Simulation summary

crystal & space group & system & method & energy relative to the unstrained cell [meV/atom] & mean in-plane stress, positive in tension [GPa] \\
\hline
rhombohedral Ga$_{5}$Al$_{2}$As$_{4}$Sb$_{3}$ & R3m, #160 & (10$\bar{1}$0) biaxial strain, ε = -0.5% & GGA-PBEsol & 0.422 & -0.577 \\